Calculated properties

Crystal & Symmetry & Functional & Result \\
\hline
Ti-Cu-In compound Ti$_3$Cu$_2$In$_3$ & P-62m, #189 & SevenNet-0 (machine-learned potential) & E$_{form}$ -0.15 eV per atom \\
Ta-Co-Cu-Al compound Ta$_2$CoCuAl$_4$ & R-3m, #166 & SevenNet-0 (machine-learned potential) & cell volume per atom 14.9 Å³/atom \\
HfSSe & P6$_3$mc, #186 & GW (G0W0@r2SCAN) & calculated smallest direct gap 2.655 eV \\
MnFeCoNi9 & P4mm & PET-OMat-S (machine-learned potential) & second-order elastic constant C$_{44}$ 131.2 GPa; VRH Poisson's ratio 0.275; v$_L$ (polycrystal) 5.839 km s⁻¹; polycrystalline transverse sound velocity 3.253 km s⁻¹; Debye characteristic temperature from elastic data 484.3 K \\